Simulation summary

| formula | system | theory | remark | log10 of the uptake rate on Ru(0001) over that on SiO2 (250 °C) |
|---|---|---|---|---|
| pristine Ru(0001) compared to a-SiO2 with a surface OH density of 4.1 per nm² | initial uptake of AlCl3 after the inhibitor (dimethylamino)trimethylsilane (100 Pa; a full layer wherever it stays), precursor pressure of 10 Pa | transition-state theory on rev-vdW-DF2//r²SCAN+rVV10 (no better than guessing on published processes) | this method missed its lab check on sticking probabilities; first steps on ideal surfaces, not a film's selectivity; one patch of a glass that a learned potential made; the reference surface relaxed to a lower form; the slab has a lower form; this approach missed its lab check on selectivity; uptake on Ru(0001) is rough; uptake on SiO2 may be too high | 2.1 |